DFT results

Formula; Space group; Case; Theory; Calculated smallest valence-to-conduction band gap at the same k-point [eV]
AlIn2Sb3; P3m1, trigonal; -; PBE0@PBE; 1.604
AgY2KO4; C2/m, monoclinic; (010) slab, slab thickness = 8.6 Å; GGA-PBE; 2.576
ordered MoS1.5Se0.5; C2/m, monoclinic; two-dimensional structure, 1L nanosheet; HSE06@PBE; 2.122
ordered In0.5Ga0.5S; R3m, rhombohedral; two-dimensional structure, 1L nanosheet; HSE06@PBE; 2.950